DFT results

## a-InGaZnO (In:Ga:Zn = 2:1:3), In atom (bonded to 6 O; 2.63 Å from the defect) at interstitial H (charge -1; as a hydroxyl; nearest metals Zn at 2.2 Å, In at 2.4 Å, In at 2.6 Å, Zn at 2.7 Å and Zn at 2.8 Å)
HSE06 on r2SCAN geometries results
remark: such values missed their lab check, which had only other elements; a learned potential made the glass; it may ionize in a larger cell; metals trap two of the electrons, and in HSE06 such forms are almost never as stable as charge +1
¹¹⁵In nuclear quadrupole coupling constant (C_Q): -228 MHz

## amorphous In-Ga oxide (In:Ga = 1:1), In atom (with a share of the trapped electrons; neighbours O at 2.11, 2.12, 2.25 and 2.26 Å; nearest metal Ga at 2.67 Å; 3.15 Å from the defect) at interstitial H (charge -1; as a hydroxyl; nearest metals Ga at 2.3 Å, Ga at 2.5 Å, In at 2.5 Å, In at 3.2 Å and In at 3.2 Å)
LAK on r2SCAN geometries results
remark: such values missed their lab check, which had only other elements; a learned potential made the glass; metals trap two of the electrons, and in HSE06 such forms are almost never as stable as charge +1; includes a lasting rearrangement of the glass
¹¹⁵In nuclear quadrupole coupling constant (C_Q): 339 MHz
EFG tensor asymmetry: 0.33

## amorphous ternary oxide containing indium and gallium in a mole ratio of 2 to 1, In atom (bonded to 5 O and 1 H; to 6 O without the defect; 2.23 Å from the defect) at an O vacancy holding one H (charge -1; as H on metal; the missing O was bonded to 4 In; nearest metals In at 2.0 Å, In at 2.2 Å, In at 2.4 Å, In at 2.6 Å and Ga at 3.4 Å)
LAK on r2SCAN geometries results
remark: such values missed their lab check, which had only other elements; a learned potential made the glass; it may ionize in a larger cell; metals trap two of the electrons, and in HSE06 such forms are almost never as stable as charge +1; includes a lasting rearrangement of the glass
¹¹⁵In nuclear quadrupole coupling constant (C_Q): -326 MHz

## amorphous In-Zn oxide (In:Zn = 5:1), In atom (bonded to 5 O; to 6 O without the defect; 2.44 Å from the defect) at an O vacancy (charge +2; the missing O was bonded to 3 In; nearest metals In at 2.2 Å, In at 2.4 Å, In at 2.7 Å, Zn at 2.9 Å and In at 3.4 Å)
r2SCAN meta-GGA results
remark: such values missed their lab check, which had only other elements; a learned potential made the glass
¹¹⁵In nuclear quadrupole coupling constant (C_Q): -299 MHz
EFG tensor asymmetry: 0.68

## amorphous ternary oxide containing indium and gallium in a mole ratio of 1 to 2, In atom (bonded to 6 O at 2.14 to 2.36 Å), defect-free quenched configuration #4
HSE06 on r2SCAN geometries results
remark: such values missed their lab check, which had only other elements; a learned potential made the glass; the sign means little, as η is near 1
¹¹⁵In nuclear quadrupole coupling constant (C_Q): 102 MHz

## a-InGaZnO (In:Ga:Zn = 2:3:1), In atom (bonded to 6 O; 3.62 Å from the defect) at interstitial H (charge -1; as a hydroxyl; nearest metals Zn at 2.4 Å, In at 2.5 Å, In at 2.5 Å, Ga at 2.7 Å and Ga at 2.7 Å)
LAK on r2SCAN geometries results
remark: such values missed their lab check, which had only other elements; a learned potential made the glass; metals trap two of the electrons, and in HSE06 such forms are almost never as stable as charge +1; the sign means little, as η is near 1
¹¹⁵In nuclear quadrupole coupling constant (C_Q): 104 MHz

## a-InGaZnO (In:Ga:Zn = 3:1:1), In atom (bonded to 5 O at 2.10 to 2.26 Å), defect-free quenched configuration #8
HSE06 on r2SCAN geometries results
remark: such values missed their lab check, which had only other elements; a learned potential made the glass
¹¹⁵In nuclear quadrupole coupling constant (C_Q): -174 MHz

## amorphous In2O3, In atom (bonded to 6 O; 2.51 Å from the defect) at interstitial H (charge -1; as a hydroxyl; nearest metals In at 2.5 Å, In at 2.6 Å, In at 2.6 Å, In at 2.7 Å and In at 3.0 Å)
r2SCAN meta-GGA results
remark: such values missed their lab check, which had only other elements; a learned potential made the glass; it may ionize in a larger cell; metals trap two of the electrons, and in HSE06 such forms are almost never as stable as charge +1; includes a lasting rearrangement of the glass
¹¹⁵In nuclear quadrupole coupling constant (C_Q): 178 MHz
EFG tensor asymmetry: 0.43

## amorphous ternary oxide containing indium and zinc in a mole ratio of 1 to 1, In atom (bonded to 5 O; 2.69 Å from the defect) at interstitial H (charge +1; as a hydroxyl; nearest metals In at 2.6 Å, In at 2.7 Å, In at 2.8 Å, Zn at 3.0 Å and In at 3.1 Å)
r2SCAN meta-GGA results
remark: such values missed their lab check, which had only other elements; a learned potential made the glass
¹¹⁵In nuclear quadrupole coupling constant (C_Q): -212 MHz
EFG tensor asymmetry: 0.45

## a-InGaZnO (In:Ga:Zn = 4:1:1), In atom (bonded to 6 O at 2.11 to 2.63 Å), defect-free quenched configuration #5
HSE06 on r2SCAN geometries results
remark: such values missed their lab check, which had only other elements; a learned potential made the glass
¹¹⁵In nuclear quadrupole coupling constant (C_Q): 210 MHz

## a-InGaZnO (In:Ga:Zn = 10:1:1), In atom (with a share of the trapped electrons; neighbours O at 2.09, 2.12, 2.12 and 2.20 Å; nearest metal Ga at 2.81 Å; 2.05 Å from the defect) at an O vacancy with one H 2.5 Å away (charge -1; as H on metal; the missing O was bonded to 3 In and 1 Ga; the metals nearest to the vacant site are Ga at 1.6 Å, In at 2.1 Å, In at 2.2 Å, In at 2.4 Å and In at 3.6 Å)
HSE06 on r2SCAN geometries results
remark: such values missed their lab check, which had only other elements; a learned potential made the glass; the structure isn't a minimum in HSE06; metals trap two of the electrons, and in HSE06 such forms are almost never as stable as charge +1
¹¹⁵In nuclear quadrupole coupling constant (C_Q): 221 MHz
EFG tensor asymmetry: 0.19

## a-InGaZnO (In:Ga:Zn = 1:3:6), In atom (neighbours O at 2.12, 2.14, 2.18 and 2.20 Å; H at 1.84 Å; nearest metal Zn at 3.24 Å; 1.84 Å from the defect) at an O vacancy holding two H (charge 0; as two H on metals; the missing O was bonded to 3 In and 1 Zn; nearest metals Zn at 2.3 Å, In at 2.3 Å, In at 2.4 Å, In at 2.5 Å and In at 3.0 Å)
r2SCAN meta-GGA results
remark: such values missed their lab check, which had only other elements; a learned potential made the glass
¹¹⁵In nuclear quadrupole coupling constant (C_Q): -202 MHz
EFG tensor asymmetry: 0.69